DFT results

Compound, Space group, Method, Volume [Å³ per atom]
monoclinic Sc2AgGa2, C2/m, r2SCAN, 19.2